Sr2SnO4 (Cmce)
functional: G₀W₀@r2SCAN
calculated lowest direct QP bandgap (G0W0, before subtracting the exciton binding energy): 5.45 eV

ZnTa2O6 (No. 44)
functional: G₀W₀@r2SCAN
calculated lowest direct QP bandgap (G0W0, before subtracting the exciton binding energy): 4.86 eV

A-type Nd2O3
functional: G₀W₀@r2SCAN
remark: 4f levels left out
calculated lowest direct QP bandgap (G0W0, before subtracting the exciton binding energy): 6.20 eV

double perovskite Ba2InTaO6
functional: G₀W₀@r2SCAN
calculated lowest direct QP bandgap (G0W0, before subtracting the exciton binding energy): 6.42 eV

Ga2Ge2O7 (No. 14)
functional: G₀W₀@r2SCAN
calculated lowest direct QP bandgap (G0W0, before subtracting the exciton binding energy): 5.50 eV

TiGeO4 (No. 65)
functional: G₀W₀@r2SCAN
calculated lowest direct QP bandgap (G0W0, before subtracting the exciton binding energy): 3.21 eV

BaTi2O5 (No. 5)
functional: G₀W₀@r2SCAN
calculated lowest direct QP bandgap (G0W0, before subtracting the exciton binding energy): 4.61 eV

Al2GeS (No. 122)
functional: G₀W₀@r2SCAN
calculated lowest direct QP bandgap (G0W0, before subtracting the exciton binding energy): 2.41 eV

Ca3N2 (No. 206)
functional: G₀W₀@r2SCAN
calculated lowest direct QP bandgap (G0W0, before subtracting the exciton binding energy): 2.26 eV

scheelite-type ZrGeO4
functional: G₀W₀@r2SCAN
calculated lowest direct QP bandgap (G0W0, before subtracting the exciton binding energy): 6.48 eV

ZnTiNb2O8 (No. 3)
functional: G₀W₀@r2SCAN
calculated lowest direct QP bandgap (G0W0, before subtracting the exciton binding energy): 4.34 eV

hexagonal GeO2
functional: G₀W₀@r2SCAN
calculated lowest direct QP bandgap (G0W0, before subtracting the exciton binding energy): 6.75 eV